Simulation summary

BiLuYO2 (Cmme), superlattice period 2 + 2
functional: r2SCAN
average distance between Lu and its 4 nearest neighbours: 2.185 Å